crystal; symmetry; method; remark; mean atomic volume [Å3/atom]
Fe2 V1 Zn3; P4/mmm, no. 123; HISS; doubtful: the cell isn't fully relaxed; 14.1
ZrCoGe; Pnma; r²SCAN+rVV10; -; 15.2
Ge1 Pb1 Sn2; C2/m, no. 12; r²SCAN; -; 33.3
PtCu3Al4; Im-3m; EAM (force field); -; 13.6